First-principles data

| compound | case | theory | remark | result |
|---|---|---|---|---|
| bare (0001) surface of α-Al$_2$O$_3$ | surface Al atom (bonded to 4 O; 1.9 Å below the adsorbate-free surface's top heavy atom) beside the adsorbed product of the step SiCl3* → SiCl2* + Cl* (earlier: Si2Cl6 dissociates at its bond to SiCl3; SiCl3 = trichlorosilyl), coverage 0.73 × 10¹⁴ cm⁻² | r²SCAN ΔSCF on r²SCAN+rVV10 geometries | its lab check passed, but had no case like this; the product may have lower forms | Al 2p3/2 binding energy shift relative to the substrate peak 1.14 eV; Al 2p3/2 BE shift from the substrate line (initial-state part only) 1.04 eV; core-hole screening contribution to the Al 2p3/2 BE shift relative to the substrate signal 0.10 eV |
| AlN(10$\bar{1}$0) surface with every topmost Al capped by one OH and every topmost N by one H | Al atom (bonded to 3 Cl, and to O of the surface) of intact adsorbed AlCl3, coverage 1.08 × 10¹⁴ cm⁻² | PBEsol ΔSCF on r²SCAN+rVV10 geometries | not checked against measurements; the surface is metastable, as it has a lower form; a bond of the surface opens | Al 2p3/2 CLS relative to Al coordinated to 3 Cl in an isolated AlCl$_3$ molecule -3.65 eV |
| bare InP(110) | Al atom (in C2H6Al; bonded to 2 C, and to 2 P of the surface) of the adsorbed product of the step AlMe3 → AlMe2* + Me*, coverage 0.68 per nm² | HSE06 ΔSCF on r²SCAN+rVV10 geometries | not checked against measurements; the product may have lower forms | aluminum 2p3/2 core-electron binding energy shift (ΔCEBE) from Al bonded to 3 C in an isolated Al(CH₃)₃ molecule -1.38 eV |
| hydroxylated m-ZrO$_2$($\bar{1}$11) at a bridging OH coverage of 4.5 nm⁻² | Al atom (in CH3AlCl; bonded to C and Cl, and to 2 O of the surface) of the adsorbed product of the step O-H* + AlMe2Cl → O-AlMeCl* + CH4, coverage 0.75 × 10¹⁴ cm⁻² | HSE06 ΔSCF on r²SCAN+rVV10 geometries | not checked against measurements; the product may have lower forms | Al 2p3/2 core-electron binding energy shift (ΔCEBE) relative to Al attached to 2 C and Cl in an isolated (CH3)2AlCl molecule -2.45 eV |